According to HSE12s, Ga9Au2Cu10Mg3Ca6 [C222] (pair in the close arrangement) (remark: doubtful: it includes the strain energy of another functional's geometry) has an E_int of the pair (< 0 for attraction) of 0.025 eV.
According to HSE06, Al2In5SiSb6 [P1] (widely separated impurity pair) (remark: doubtful: it includes the strain energy of another functional's geometry) has an E_int of the pair (< 0 for attraction) of 0.124 eV.
At the r²SCAN+SOC level, V8CdIr7 [C2/m] (far pair) (remark: doubtful: it includes the strain energy of another functional's geometry) shows an E_int of the pair (< 0 for attraction) of 0.361 eV.
According to r2SCAN, CoAl13Nb12 [P1] (middle dopant pair) (remark: doubtful) has an E_int of the pair (< 0 for attraction) of 0.275 eV.
According to PBEsol, RuY7O12 [P1] (middle dopant pair) (remark: doubtful: the cells may differ in a second way, such as a distortion that only some of them made, so their differences needn't come from the stated change) has an E_int of the pair (< 0 for attraction) of 0.172 eV.
According to PET-OMat-S (machine-learned potential), Rh5PdMo3Zr9 [P-31m] (middle dopant pair) has an E_int of the pair (< 0 for attraction) of 0.047 eV.
At the r²SCAN+SOC level, Pd7SnTe8 [P3m1] (pair in the close arrangement) (remark: doubtful: it includes the strain energy of another functional's geometry) shows an E_int of the pair (< 0 for attraction) of -0.253 eV.
At the PET-OMat-S (machine-learned potential) level, Ir3Na3Cs6O2Cl16 [P1] (pair in the close arrangement) shows an E_int of the pair (< 0 for attraction) of -0.294 eV.
According to r2SCAN, GaCo12Zr2Si6 [Pm] (widely separated impurity pair) has an E_int of the pair (< 0 for attraction) of 0.586 eV.
According to SevenNet-0 (machine-learned potential), Li5C9PO10 [Cm] (middle dopant pair) has an E_int of the pair (< 0 for attraction) of 0.337 eV.
At the PET-MAD-S 1.6 (machine-learned potential) level, Mg10NiRh7Bi2 [I4/mmm] (far pair) shows an E_int of the pair (< 0 for attraction) of -0.004 eV.
According to PBEsol, W7Mo2Nb12Hf7C21 [P1] (middle dopant pair) (remark: doubtful: the cells may differ in a second way, such as a distortion that only some of them made, so their differences needn't come from the stated change) has an E_int of the pair (< 0 for attraction) of 0.906 eV.
At the PBEsol level, Sn6Au5PtSb6 [R3] (pair in the close arrangement) (remark: doubtful: the reference from which the result counts may be unsound) shows an E_int of the pair (< 0 for attraction) of 0.056 eV.
According to r2SCAN, Zn10S2TeSe7 [P1] (widely separated impurity pair) (remark: doubtful: the cell, or its vacuum, may be too small for this result) has an E_int of the pair (< 0 for attraction) of -0.035 eV.
According to MS-PBEl, Al4RhTi7C4 [P-3m1] (middle dopant pair) (remark: doubtful: it includes the strain energy of another functional's geometry) has an E_int of the pair (< 0 for attraction) of -0.385 eV.
At the LDA level, Sn2Mg25Te27 [Cm] (pair in the close arrangement) (remark: doubtful: it includes the strain energy of another functional's geometry) shows an E_int of the pair (< 0 for attraction) of -0.033 eV.
According to MS0, Pd8Te7Cl [Pmm2] (middle pair) (remark: doubtful: it includes the strain energy of another functional's geometry) has an E_int of the pair (< 0 for attraction) of 0.257 eV.
According to HSE06, Ti4Si2CdSb5 [Cm] (widely separated impurity pair) (remark: doubtful: it includes the strain energy of another functional's geometry) has an E_int of the pair (< 0 for attraction) of 0.075 eV.
At the SCAN+rVV10 level, Ta2Y5LaO14 [P1] (pair in the close arrangement) (remark: doubtful: it includes the strain energy of another functional's geometry) shows an E_int of the pair (< 0 for attraction) of 0.658 eV.
According to r²SCAN+D3(BJ)+SOC, Mo6SrPS7 [P1] (pair in the close arrangement) (remark: doubtful: it includes the strain energy of another functional's geometry) has an E_int of the pair (< 0 for attraction) of -1.005 eV.
At the HSE06 level, TaZr5AsN5 [Cm] (pair in the close arrangement) (remark: doubtful: it includes the strain energy of another functional's geometry) shows an E_int of the pair (< 0 for attraction) of -1.341 eV.
According to PBEsol, Ta2ZnSO5 [Pm] (widely separated impurity pair) has an E_int of the pair (< 0 for attraction) of -0.283 eV.
According to r2SCAN, Ga6AlInSb8 [Pm] (middle dopant pair) has an E_int of the pair (< 0 for attraction) of 0.007 eV.
According to PBEsol, Ga5SiP2As3Sb [Cm] (widely separated impurity pair) has an E_int of the pair (< 0 for attraction) of -0.155 eV.